DFT results

an isolated pair of neutral H and Kr atoms, lowest electronic state found, classical scattering by the repulsive part of the potential, by centre-of-mass energy by scalar-relativistic MP2 (remark: not checked against measurements) → momentum-transfer cross section at 100 eV 1.01 Å², momentum-transfer cross section at 300 eV 0.432 Å², momentum-transfer cross section at 1000 eV 0.146 Å², momentum-transfer cross section at 3000 eV 0.0464 Å²
otherwise H-covered 3C-SiC(001)-2×1, band of the bend of SiH bonded to two C and Si (the lower in wavenumber of 2 such; one mode per cell) at the reacting site before the step C2H2(g) → C2H2* (at the two atoms of one dimer (bare Si and bare Si)), cell area 1.5 nm² by DFT-PBEsol (remark: not checked against measurements; less sure, as it couples to atoms that were held) → per-cell infrared absorption intensity for light polarized normal to the surface 0.2 km/mol